Simulation summary

SiH3CH3 on Si-terminated Mo5Si3(110) by optB88-vdW//rev-vdW-DF2 (remark: the same calculation in rev-vdW-DF2 missed its lab check on binding energies; some starts fell apart, so it may be short-lived) => harmonic-oscillator adsorption free energy at 10 Pa, 200 °C 0.06 eV, harmonic-oscillator adsorption free energy at 10 Pa, 300 °C 0.31 eV, harmonic-oscillator adsorption free energy at 10 Pa, 400 °C 0.56 eV